Computed values

With DFT (r2SCAN), we obtain for Tl2CuZnScTe4 [R3m] (temperature: 600, doping: 19) a complexity factor with 10¹⁹ electrons per cm³ at 600 K of 2.3, a ratio of the best axis's peak power factor with electrons at 600 K to the worst axis's at that doping of 4.3, a complexity factor with 10¹⁹ holes per cm³ at 600 K of 1.0, a ratio of the best axis's peak power factor with holes at 600 K to the worst axis's at that doping of 10.7 and a two-signed Seebeck coefficient at 600 K of 0.0 μV/K.
Calculations on AuSbTe [C2/c] (temperature: 600, doping: 19) with DFT (r2SCAN) yield a complexity factor with 10¹⁹ electrons per cm³ at 600 K of 6.0, a ratio of the best axis's peak power factor with electrons at 600 K to the worst axis's at that doping of 3.0, a complexity factor with 10¹⁹ holes per cm³ at 600 K of 8.8, a ratio of the best axis's peak power factor with holes at 600 K to the worst axis's at that doping of 3.8 and a two-signed Seebeck coefficient at 600 K of 0.0 μV/K.